compound & case & method & remark & result \\
\hline
gas-phase fragmentation of the Mo(NH$_2$)$_2$⁻ anion to Mo(NH$_2$)⁻ and neutral NH$_2$ & - & ωB97M-V//ωB97X-D3(BJ) & not checked against measurements & dissociation energy (T = 0 K) 3.53 eV \\
bare α-quartz SiO2(0001), closed by siloxane bridges & reaction HfCl4 → HfCl3* + Cl* (dissociative adsorption), cell cross-section 1.44 nm² parallel to the surface & ωB97M-V//r²SCAN+rVV10 & not checked against measurements; may be largely strain & reaction energy from separated reactants to product 3.02 eV \\